r2SCAN run on SiTe in R3m, carriers: holes, per-atom: 0.1 finished: r2SCAN-calculated critical temperature for superconductivity at a hole doping level of 0.1 per atom = 1.4 K, T_c (anisotropic, r2SCAN, 0.1 holes/atom) = 1.5 K, EPC constant λ at a p-type doping level of 0.1 holes/atom (r2SCAN) = 0.48, Allen–Dynes log-average phonon frequency (0.1 holes/atom, r2SCAN) = 12.9 meV